[r2SCAN+D3(BJ)] niobium oxytrichloride (NbOCl3) (P4_2/mnm): electron effective mass = 1.10 m₀